Calculated properties

Crystal; Space group; Functional; Result
Mn2AsPO7; Cm; r2SCAN+U; "energy above hull 5 meV/atom; density 4.10 g/cm³"
SrCaY4S8; R3m; r2SCAN+rVV10; "electron density of states mass 1.0 m_e; effective density of conduction states at 300 K 2.6e+19 per cm³; distance to the next conduction band 0.00 eV; hole mass 1.7 m_e; hole density of states mass 5.2 m_e; effective density of valence states at 300 K 2.9e+20 per cm³"